Calculated properties

compound, symmetry, case, functional, remark, result
WCrFeAl, F-43m, "Ge substituting for Al, 1 in 8", r2SCAN+rVV10, "doubtful: the cells may be in different spin or electronic states, so their differences needn't come from the stated change", electronic density of states near the Fermi level (within about 0.4 eV) 0.550 states/eV per atom; spin polarization P close to the Fermi level -15.74 %; largest local magnetic moment (spin contribution) 2.797 μ_B
monteponite (cadmium monoxide), -, "F substituting for O, substituted fraction x = 1/16", GGA-PBEsol, -, electronic density of states near the Fermi level (within about 0.4 eV) 0.037 states/eV per atom
Sc2MoGa5, I4mm, -, HSEsol, -, electronic density of states near the Fermi level (within about 0.4 eV) 0.332 states/eV per atom
chromium arsenide Cr₃As, Pm3̄n, "neutral interstitial H atom, 32 atoms per supercell", DFT-LDA, -, electronic density of states near the Fermi level (within about 0.4 eV) 0.901 states/eV per atom
Pt12HfIn7, P-6m2, close pair, r²SCAN, -, electronic density of states near the Fermi level (within about 0.4 eV) 0.242 states/eV per atom
calcium scandium boride CaScB₄, P6/mmm, "Zr substituting for Sc, substituted fraction x = 1/4", GGA-PBEsol, -, electronic density of states near the Fermi level (within about 0.4 eV) 0.259 states/eV per atom
ordered PtS₀.₇₅Se₁.₂₅, -, "N substituting for Se (site 4 of 5) in a sheet, 6.67% N-doped", GGA-PBEsol, -, electronic density of states near the Fermi level (within about 0.4 eV) 0.095 states/eV per atom
Co₁₀NiCu intermetallic, P3m1, "Ru substituting for Co (site 2 of 10), 3.33% Ru-doped", r²SCAN, -, electronic density of states near the Fermi level (within about 0.4 eV) 0.742 states/eV per atom; spin polarization P close to the Fermi level -62.75 %; total spin magnetic moment of the cell 54.87 μ_B; largest local magnetic moment (spin contribution) 1.983 μ_B
BaIrZnIn intermetallic, R3m, "Cu substituting for Zn, substituted fraction x = 1/8", GGA-PBEsol, -, electronic density of states near the Fermi level (within about 0.4 eV) 0.585 states/eV per atom
Sc10Ga3As3, P-62m, "Ti substituting for Sc (next to 3 As, 3 Ga and 2 Sc), 5% Ti", r2SCAN-L, "doubtful: the average over energy may be far from the value at the Fermi level itself, and can even change the other way", electronic density of states near the Fermi level (within about 0.4 eV) 0.736 states/eV per atom
Sn₂AsTe, P3̄m1, "P substituting for Te (site 2 of 2), substituted fraction x = 1/9", DFT-LDA, -, electronic density of states near the Fermi level (within about 0.4 eV) 0.469 states/eV per atom
Ru2Co4Cu, P3m1, -, r²SCAN, -, electronic density of states near the Fermi level (within about 0.4 eV) 0.852 states/eV per atom; spin polarization P close to the Fermi level -41.13 %; largest local magnetic moment (spin contribution) 2.020 μ_B
D019 MoIr₃, -, "Y substituting for Mo, substituted fraction x = 1/6", r²SCAN, -, electronic density of states near the Fermi level (within about 0.4 eV) 0.527 states/eV per atom
Ca3Au4Sn, R-3m, "In substituting for Au (14-fold site), 1 in 16", GGA-PBEsol, -, electronic density of states near the Fermi level (within about 0.4 eV) 0.403 states/eV per atom
iron silicide Fe₅Si, Cmmm, -, MS-B86bl, -, electronic density of states near the Fermi level (within about 0.4 eV) 0.799 states/eV per atom; spin polarization P close to the Fermi level 16.51 %; largest local magnetic moment (spin contribution) 2.250 μ_B
PtNi₂Te₃Se₂S, P1, -, SOGGA11, -, electronic density of states near the Fermi level (within about 0.4 eV) 0.485 states/eV per atom
zirconium boride, P3̄m1, "Sc substituting for Zr, substituted fraction x = 1/18", SOGGA, -, electronic density of states near the Fermi level (within about 0.4 eV) 0.077 states/eV per atom
hafnium cobalt nickel silicide Hf₃Co₂Ni₂Si₅, Pmm2, "neutral interstitial H atom, 24 atoms per supercell", GGA-PBEsol, -, electronic density of states near the Fermi level (within about 0.4 eV) 0.489 states/eV per atom
barium niobium nickel arsenide BaNbNiAs₂, I4̄m2, "P substituting for As, substituted fraction x = 1/10", BLYP, -, electronic density of states near the Fermi level (within about 0.4 eV) 0.703 states/eV per atom
LaV₂Si₂C, P4/mmm, "Al substituting for Si, substituted fraction x = 1/8", r²SCAN, -, electronic density of states near the Fermi level (within about 0.4 eV) 0.596 states/eV per atom
tantalum niobium tungsten carbide TaNbW₂C₃, R3m, "neutral W-on-Nb antisite, 28 atoms per supercell", HSE12s, -, electronic density of states near the Fermi level (within about 0.4 eV) 0.390 states/eV per atom
NbCo₆Al₅ intermetallic, Cmmm, -, GGA-PBEsol, -, electronic density of states near the Fermi level (within about 0.4 eV) 0.579 states/eV per atom; spin polarization P close to the Fermi level 21.96 %; Hill shear modulus 92.40 GPa; Young's modulus (Voigt–Reuss–Hill average) 239.3 GPa; largest local magnetic moment (spin contribution) 0.413 μ_B; isotropic Poisson ratio (VRH) 0.295
La2Ir3AgSb4, C222, "Ga substituting for Sb (site 3 of 3), 1 in 12", HSE, -, electronic density of states near the Fermi level (within about 0.4 eV) 0.374 states/eV per atom
HfCu2Al, P63/mmc, -, AM05, -, electronic density of states near the Fermi level (within about 0.4 eV) 0.363 states/eV per atom